Simulation summary

Q: What does rev-vdW-DF2 give for a sheet of 1T-HfS2 in P-3m1 (2 layers)?
A: The conduction-band effective mass is 0.42 m_e.